clean AlN(000-1) with a 2×2 Al-adatom reconstruction, reaction GaCl(g) → GaCl* (adsorption of a growth species), 1.00 nm² cell by HSE06-D3(BJ)//r2SCAN+rVV10 (remark: not checked against measurements; a bond of the slab itself opens) -> adsorption energy (negative if bound) -1.68 eV
tin-doped Hf0.5Zr0.5O2 in the non-polar orthorhombic Pbcn structure, with Sn on 6.25% of cation sites and uncompensated V_O on 3.12% of O sites, stress-free, one quasi-random Hf15Zr15Sn2O62 cell by r2SCAN+rVV10 -> mean Bader charge of Sn 1.59 e, mean Bader charge of Hf 2.72 e, mean Bader charge of Zr 2.68 e, mean Bader charge of O -1.36 e
TiCl4 on GaN(0001) where each top Ga atom carries either NH2 (three in four) or NH3 (one in four), coverage 0.95 per nm², intact by r2SCAN+rVV10 (remark: the slab has an unscreened polarization field) -> net Bader charge on the adsorbate -0.03 e, vacuum level shift on adsorption 0.16 eV
one Ar atom on free-standing monolayer h-BN with a four-atom hole (one N and its three neighbours) whose 6 rim atoms each carry one H by transition-state theory on r2SCAN+rVV10 (remark: not checked against measurements; rough, by a factor of ten or more; no tunnelling) -> log10 of the rate of crossing the barrier through the sheet in s⁻¹ (per opening, from the gas at 1 bar, 25 °C) -22.8, log10 of the prefactor for crossing the barrier through the sheet in s⁻¹ (per opening, from the gas at 1 bar, 25 °C) 5.6, log10 of the rate of crossing the barrier through the sheet in s⁻¹ (per opening, from the gas at 1 bar, 400 °C) -6.7, log10 of the prefactor for crossing the barrier through the sheet in s⁻¹ (per opening, from the gas at 1 bar, 400 °C) 5.8